DFT results

## InBiSrBaO6 (P4_2/nnm)
r²SCAN shifted to the HSE06 gap results
refractive index at 589 nm (E ⊥ c): 2.41
refractive index nc at 589 nm: 2.40

## Ca2Rb3Br3Cl4 (Immm)
r²SCAN+rVV10 results
number of electrons in occupied 4p states per Rb atom: 6.0
VBM-referenced center of mass of the occupied Rb 4p partial DOS: -9.12 eV
number of electrons in occupied 4p states per Br atom: 5.8
VBM-referenced center of mass of the occupied Br 4p partial DOS: -1.08 eV
number of electrons in occupied 3p states per Cl atom: 5.8
VBM-referenced center of mass of the occupied Cl 3p partial DOS: -1.20 eV

## magnesium iridium zinc silicide (MgIrZnSi) (P-3m1)
r²SCAN results
mean ε2 over 800–2500 nm (interband only, no Drude term): 11

## Y4CI5 (C2/m)
r²SCAN+rVV10 results
DOS at EF with SOC: 0.44 per eV per atom

## TiPd2Cu intermetallic (P4/mmm)
r²SCAN results
number of electrons in occupied 3d states per Ti atom: 2.7
centre of gravity of the occupied Ti 3d states with respect to the Fermi energy: -2.76 eV
number of electrons in occupied 4d states per Pd atom: 9.3
centre of gravity of the occupied Pd 4d states with respect to the Fermi energy: -3.87 eV
number of electrons in occupied 3d states per Cu atom: 9.8
centre of gravity of the occupied Cu 3d states with respect to the Fermi energy: -2.76 eV

## ZrV6Ga6 intermetallic (Immm)
r²SCAN results
average QTAIM atomic volume of Zr: 15.4 Å³
average QTAIM atomic volume of V: 12.2 Å³
average QTAIM atomic volume of Ga: 19.1 Å³

## LiCeSi2 (Pnma)
r²SCAN results
largest local spin moment inside an integration sphere: 0.95 μB

## KAc2IO8 (P2/m)
r²SCAN results
volume: 15.0 Å³/atom

## rubidium lithium protactinium selenide (RbLiPaSe3) (Cmcm)
r²SCAN+rVV10 results
electron effective mass m*: 7.20 mₑ

## ordered Hf0.5Zr0.5N (P4/mmm)
HSE06 results
computed bandgap energy: 0.00 eV

## Ti3CoZn intermetallic (P2_1/m)
r²SCAN results
average QTAIM atomic volume of Ti: 12.7 Å³
average QTAIM atomic volume of Co: 18.5 Å³
average QTAIM atomic volume of Zn: 19.9 Å³

## TlKH2Cl4 (I422)
r²SCAN results
number of electrons in occupied 3p states per K atom: 6.0
VBM-referenced center of mass of the occupied K 3p partial DOS: -12.17 eV
number of electrons in occupied 6s states per Tl atom: 2.0
VBM-referenced center of mass of the occupied Tl 6s partial DOS: -3.00 eV
number of electrons in occupied 6p states per Tl atom: 0.7
number of electrons in occupied 1s states per H atom: 0.5

## Sc3Bi (I4/mmm)
r²SCAN results
net spin moment μS from a spin-orbit calculation: 1.65 μB per formula unit

## LiRhGa2 intermetallic (Fm-3m)
r²SCAN results
shortest Li–Ga bond length: 2.60 Å
shortest Rh–Ga bond length: 2.60 Å

## BaCaMgSb2 (Cmc21)
r²SCAN+rVV10 results
number of electrons in occupied 5p states per Ba atom: 6.0
VBM-referenced center of mass of the occupied Ba 5p partial DOS: -13.78 eV
number of electrons in occupied 5s states per Sb atom: 1.8
VBM-referenced center of mass of the occupied Sb 5s partial DOS: -8.71 eV
number of electrons in occupied 5p states per Sb atom: 5.0
VBM-referenced center of mass of the occupied Sb 5p partial DOS: -1.79 eV

## BaMgAsF (P4/nmm)
r²SCAN results
Ba-site Vzz: 3.91 ×10²¹ V/m²
electric field gradient asymmetry η at the barium nucleus: 0.00
magnitude of CQ(Ba): 22.3 MHz
frequency of the uppermost Ba NQR line: 11.2 MHz
Mg-site Vzz: 0.36 ×10²¹ V/m²
electric field gradient asymmetry η at the magnesium nucleus: 0.00

## In (P6_3/mmc)
r²SCAN results
In–In nearest-neighbor distance: 3.32 Å

## potassium lithium manganese hydride (K2LiMnH6) (P-3m1)
r²SCAN shifted to the HSE06 gap results
n(0): 1.65
ε∞: 2.73
index of refraction at 589 nm: 1.68
zero-frequency electronic birefringence Δn(0): 0.041
589 nm birefringence: 0.043
Abbe number Vd: 25

## NbRhIrPt intermetallic (Pmmm)
r²SCAN results
formation energy from the elements: -0.64 eV per atom

## Ca4Cu2Al3 intermetallic (C2/m)
r²SCAN results
shortest Cu–Al bond length: 2.54 Å
shortest Ca–Cu bond length: 2.89 Å

## Au2Sb3Xe2F19 (P-1)
r²SCAN+rVV10 results
hole effective mass at 4° from [101]: 2.6 mₑ
hole effective mass at 24° from the normal to the ac plane: 20 mₑ

## VBr2 (R-3m)
r²SCAN+U+rVV10 results
V-site Vzz: -0.123 ×10²¹ V/m²
electric field gradient asymmetry η at the vanadium nucleus: 0.25
magnitude of CQ(V): 0.155 MHz
frequency of the uppermost V NQR line: 0.033 MHz
Br-site Vzz: -2.80 ×10²¹ V/m²
electric field gradient asymmetry η at the bromine nucleus: 0.33

## Ti4Ru7Sb6 (Im-3m)
r²SCAN results
number of electrons in occupied 5p states per Sb atom: 3.4
centre of gravity of the occupied Sb 5p states with respect to the Fermi energy: -4.45 eV

## Cr3Ti4P6O24 (P-1)
HSE06 results
computed min. direct gap: 2.72 eV

## HfV4Ru5 (P4/mmm)
r²SCAN results
number of electrons in occupied 5d states per Hf atom: 3.0
centre of gravity of the occupied Hf 5d states with respect to the Fermi energy: -2.38 eV
number of electrons in occupied 3d states per V atom: 3.8
centre of gravity of the occupied V 3d states with respect to the Fermi energy: -2.85 eV
number of electrons in occupied 4d states per Ru atom: 7.3
centre of gravity of the occupied Ru 4d states with respect to the Fermi energy: -3.39 eV

## Y6Te2S (C2/m)
r²SCAN+rVV10 results
unscreened Drude plasma energy: 2.41 eV
lowest unscreened intraband plasma energy over electric-field directions: 1.59 eV
lowest-energy plasmon: 14.54 eV
percentage of solar radiation absorbed by an opaque slab: 52 %
light transmittance τv of a 10 nm layer: 36 %
energy width ΔE of the hyperbolic window: 0.00 eV

## Cu7Ag (C2/m)
r²SCAN results
lightness (L*): 85
a*: 1
b* coordinate in CIELAB colour space: 9
C* value in CIELAB color space: 9

## YB12H12 (C2/c)
HSE06 results
computed min. direct gap: 1.67 eV

## Au5Sn2Sb2 (C2/m)
r²SCAN+rVV10 results
imaginary part of the dielectric constant due to interband transitions at 3 eV: 14
imaginary part of the dielectric constant due to interband transitions at 5 eV: 4.7

## CuLi6B4O10 (P1)
r²SCAN results
electron effective mass at 20° from [1−10]: 11 mₑ
electron effective mass at 12° from c*: 38 mₑ

## calcium nickel silicide (Ca2Ni2Si) (C2/c)
r²SCAN results
imaginary part of the dielectric constant due to interband transitions at 0.5 eV: 40
imaginary part of the dielectric constant due to interband transitions at 0.75 eV: 30
imaginary part of the dielectric constant due to interband transitions at 1 eV: 22
imaginary part of the dielectric constant due to interband transitions at 1.25 eV: 20
imaginary part of the dielectric constant due to interband transitions at 1.5 eV: 22
imaginary part of the dielectric constant due to interband transitions at 2 eV: 15

## ScNi4Cu2 (I4/mmm)
r²SCAN results
Sc-site Vzz: -0.54 ×10²¹ V/m²
electric field gradient asymmetry η at the scandium nucleus: 0.00
magnitude of CQ(Sc): 2.85 MHz
frequency of the uppermost Sc NQR line: 0.611 MHz
Ni-site Vzz: 3.91 ×10²¹ V/m²
electric field gradient asymmetry η at the nickel nucleus: 0.27